Calculated properties

cubic CoSi₂ (Fm3̄m, cubic), isolated 1.24 nm thick (100) slab, 9 atomic layers thick, Si-terminated top and bottom, top side covered with 7.1 ordered F adatoms per nm², current in the [011] direction at 300 K / RPBE on rescaled r²SCAN geometries (remark: not checked against measurements) / ballistic conductance per unit width for a Fermi level shift of -0.2 eV: 12.7 G₀/nm / ballistic conductance per unit width for a Fermi level shift of -0.1 eV: 12.4 G₀/nm / ballistic conductance per unit width for a Fermi level shift of +0.1 eV: 11.8 G₀/nm / ballistic conductance per unit width for a Fermi level shift of +0.2 eV: 10.5 G₀/nm
hexagonal Pd₂Si (P6̄2m, hexagonal), isolated 1.12 nm thick (101̄0) slab, 14 atomic layers thick, terminated on each side by Pd 0.34 Å above the next Si plane before relaxation, current in the [12̄10] direction at 300 K / PBEsol on rescaled r²SCAN geometries (remark: not checked against measurements) / ballistic conductance per unit width: 4.73 G₀/nm / specific ballistic conductance Gb/A: 0.328 ×10¹⁵ S/m² / (G_bal/A)/(G_bal/A)_bulk: 0.931 / σ/σ_bulk in the constant relaxation time approximation with τ = τ_bulk: 0.663
hexagonal MoP (P6̄m2, hexagonal), isolated 0.8 nm thick (0001) slab, 5 atomic layers thick, Mo-terminated top and bottom, top side covered with 5.5 ordered N adatoms per nm², current in the [11̄00] direction at 300 K / r2SCAN (remark: not checked against measurements) / ballistic conductance per unit width for a Fermi level shift of -0.2 eV: 6.20 G₀/nm / ballistic conductance per unit width for a Fermi level shift of -0.1 eV: 5.51 G₀/nm / ballistic conductance per unit width for a Fermi level shift of +0.1 eV: 3.88 G₀/nm / ballistic conductance per unit width for a Fermi level shift of +0.2 eV: 5.09 G₀/nm
orthorhombic TiSi₂ (Fddd, orthorhombic), isolated 0.62 nm thick (010) slab, slab of 9 atomic planes at 300 K, two silicon-terminated surfaces, each cut 0.72 Å above the next titanium plane, current flow parallel to [101̄], indexed with a shortest and c longest / PBEsol on rescaled r²SCAN geometries (remark: not checked against measurements) / ballistic conductance per unit width: 3.64 G₀/nm / specific ballistic conductance Gb/A: 0.458 ×10¹⁵ S/m² / (G_bal/A)/(G_bal/A)_bulk: 0.782 / σ/σ_bulk in the constant relaxation time approximation with τ = τ_bulk: 0.422